Simulation summary

Calculations on ruthenium (Ru) (pressure: 4 GPa) with DFT-PBEsol yield an elastic constant C33 of 754.5 GPa and an elastic constant C44 of 217.2 GPa. In the lab, Ru (hexagonal, P63/mmc) at ambient pressure shows a C33 of 624 GPa (single crystal, 298 K) and a C44 of 189.2 GPa (single crystal, 293 K, ultrasonic).
Calculations on Zr2PtNi (Amm2) ((001) biaxial strain, ε_∥ = +1.5%, ε_⊥ = 0) with PET-OMAD-S (machine-learned potential) yield a strain energy per atom of 7.873 meV atom⁻¹ and a mean in-plane stress (negative in compression) of 4.581 GPa.
Calculations on GaAl4BN6 (P3m1) with AM05 yield a reciprocal of the direction-averaged inverse hole effective mass of 0.848 m_e.
Calculations on Mo5Ge3 (P63/mcm) with PET-OMat-S (machine-learned potential) yield a heat of formation of 0.00 eV/atom.
With PET-OMat-S (machine-learned potential), we obtain for In2PSb (R-3m) a bulk elastic modulus of 50 GPa.
With DFT-PBEsol, we obtain for cubic spinel zinc indate a calculated band gap of 1.08 eV.
Calculations on Mn2Rh3Au3 (P-4m2) with DFT-PBEsol yield a heat of formation of -0.02 eV/atom.
With PET-OMat-S (machine-learned potential), we obtain for Ti2AlAs3 (P-6m2) an elastic constant C11 of 142.5 GPa, an elastic constant C12 of 52.77 GPa, an elastic constant C13 of 82.16 GPa, an elastic constant C33 of 156.8 GPa and an elastic constant C44 of -47.02 GPa.